DFT results

| Formula | Case | Functional | Remark | Result |
|---|---|---|---|---|
| OH-terminated α-quartz SiO2(0001) (9.7 geminal silanols/nm²) | etch step (*O)2SiF2 + HCOOH(g) → (*O)SiF2(OCHO) + *OH (HCOOH breaking the Si-O back bond), 1.44 nm² cell | rev-vdW-DF2//r²SCAN+rVV10 | not checked against measurements | pre-reaction adsorption energy, negative for a bound state -0.71 eV; reaction energy from the separated reactants to the product 0.73 eV; reaction energy from the separated reactants to the product, at the best site found 0.18 eV |
| mono-H-terminated Si(100)-(2×1) (one H bonded to each dimer atom) | etch step (*O)2(*SiH)SiH + H2O2(g) → (*O)2SiH(OH) + *SiH(OH) (H2O2 breaking the Si-Si dimer bond; O inserted in two of its back bonds), 1.18 nm² cell | HSE06-D3(BJ)//r²SCAN+rVV10 | not checked against measurements | pre-reaction adsorption energy, negative for a bound state -0.27 eV; reaction energy from the separated reactants to the product -5.85 eV |